Simulation summary

1. Se in C2: DFT (LDA) unit-cell edge length a 6.798 Å, b 3.927 Å, c lattice constant 5.126 Å, ρ$_{calc}$ 5.750 g cm⁻³, average nearest-neighbor distance 2.446 Å, Se–neighbour distance averaged over the 2 closest atoms 2.447 Å [experiment: Se (α, blue, hexagonal, P3121): density 4.79 g/cm³ (293 K)]
2. AlGa$_{5}$P$_{6}$ in C222, No. 21, C dopant on a P site (next to 4 Ga), 1 in every 12 substituted: DFT (r2SCAN) unit-cell edge length a 5.372 Å, b 16.19 Å, c lattice constant 5.384 Å, doped-site bond distance d$_{avg}$, averaged over the 4 nearest neighbours 2.029 Å, relative change in volume per atom -3.947 %
3. Al$_{2}$In$_{2}$AsSb$_{3}$ in Pm, No. 6: DFT-PBE unit-cell edge length a 8.982 Å, b 4.458 Å, c lattice constant 12.54 Å
4. AlGaLi$_{2}$O$_{4}$ in C222$_{1}$, No. 20, Ti dopant on an Al site, Ti doping level: 25%: DFT-PBEsol unit-cell edge length a 7.480 Å, b 7.503 Å, c lattice constant 6.308 Å, doped-site bond distance d$_{avg}$, averaged over the 4 nearest neighbours 1.885 Å, relative change in volume per atom 2.197 %
5. AlInSb$_{2}$ in P3m1, No. 156, biaxially strained by -1% in the (0001) plane: DFT-PBEsol unit-cell edge length a 4.425 Å, c lattice constant 7.394 Å
6. rhombohedral LaAlO3 in R-3c, N substituting for O, 16.7% N: DFT (LDA) unit-cell edge length a 5.346 Å, c lattice constant 13.04 Å, doped-site bond distance d$_{avg}$, averaged over the 2 nearest neighbours 1.919 Å, relative change in volume per atom 1.503 %
7. ZnMgO$_{2}$ in I2$_{1}$2$_{1}$2$_{1}$, No. 24, Ga dopant on a Zn site, biaxial ε$_{∥}$ = -1% on (100), doping level 1/8: DFT-PBEsol unit-cell edge length a 4.497 Å, b 4.645 Å, c lattice constant 9.100 Å, doped-site bond distance d$_{avg}$, averaged over the 4 nearest neighbours 1.893 Å, relative change in volume per atom 0.753 %
8. InBi$_{3}$S$_{3}$Se$_{3}$ in Cm, No. 8, Cl dopant on a Se site (next to 6 Bi), 1 in every 9 substituted: PBE+D3(BJ) unit-cell edge length a 7.072 Å, b 4.009 Å, c lattice constant 18.63 Å, doped-site bond distance d$_{avg}$, averaged over the 6 nearest neighbours 3.143 Å, relative change in volume per atom 0.783 %